Crystal  Symmetry  Theory  Remark  Alloy formation enthalpy from the F-43m parent compounds TaFeNiAl and TaFeNiGa [meV/atom]
Ta3Fe3Ni3Al2Ga  Imm2, orthorhombic  HISS  doubtful: it includes the strain energy of another functional's geometry  0.051